monoclinic yttrium trichloride [C2/m], two-dimensional crystal, number of layers: 2 | HSE06@PBE | calculated smallest direct gap 6.435 eV
monoclinic Sc3In2N5 [C2/m], titanium on the scandium site (TiSc) (site 1 of 2), doped with 16.7% titanium | DFT (PBE) (remark: doubtful: the moment doesn't fit the electron count, so bands are partly filled on this k-mesh) | calculated max. energy gap near EF 1.198 eV | calculated energy of the lowest unoccupied state relative to the highest occupied state 0.000 eV
monoclinic Mg4CdS5 [Cm], neutral lithium interstitial (Li_i), 30-atom supercell, referenced to the pure elements | PET-OMat-S (machine-learned potential) | formation energy -0.2 eV
orthorhombic Sr2SnS4 [Ama2], neutral vacant strontium site (VSr) (7-fold site), calculated in a cell of 28 atoms | DFT (PBEsol) | calculated max. energy gap near EF 1.536 eV | calculated energy of the lowest unoccupied state relative to the highest occupied state 1.536 eV
monoclinic MgZn3O4 [Cm], (010) surface plane, 4.9 Å thick film | PBE+D3(BJ) (remark: doubtful: it includes the strain energy of another functional's geometry) | surface energy γ 1.4 J/m²
tetragonal W2Ga5 [P4/mbm], (100) surface plane, 4.5 Å thick film | r²SCAN+rVV10 | vacuum work function 4.5 eV
CaCeZr2O7 [Imma] | DFT (PBE) | calculated max. energy gap near EF 1.119 eV | calculated energy of the lowest unoccupied state relative to the highest occupied state 1.119 eV
monoclinic ZrTi3Mo4Si8 [C2], neutral carbon interstitial (C_i), calculated in a cell of 32 atoms | r2SCAN meta-GGA | density of states N(E) averaged over approximately EF ± 0.4 eV 0.554 states/eV per atom
rhombohedral PbCdTe2 [R-3m] | DFT (PBEsol) | E_form -0.3 eV per atom
rhombohedral GaAlO3 [R-3], neutral vacant gallium site (VGa), calculated in a cell of 40 atoms | DFT-LDA | total spin magnetic moment of the cell 3 Bohr magnetons | largest single-site spin moment (m_max) 0.415 Bohr magnetons
alpha-GeTe [R3m], (11-20) surface, 12.5 Å film | SCAN (remark: doubtful: it includes the strain energy of another functional's geometry) | surface energy γ 0.3 J/m²
TiNiSi2 [Pmn21], (100) surface, 5.7 Å film | DFT-LDA (remark: doubtful: it includes the strain energy of another functional's geometry) | surface energy γ 1.9 J/m²
TiSnPtSe6 [Cm], sheet, 2 layers | DFT-LDA | electron affinity 5.2 eV
orthorhombic MgSc2V2Cd [Cmmm] | PET-OMat-S (machine-learned potential) | E_form 0.1 eV per atom
monoclinic CdZnCl4 [C2/m] | PBE+D3(BJ) | effective mass of electrons 0.38 m0
rhombohedral TiNbC2 [R-3m], (10-10) surface plane, 5.4 Å thick film | DFT-LDA (remark: doubtful: it includes the strain energy of another functional's geometry) | surface energy γ 4.2 J/m²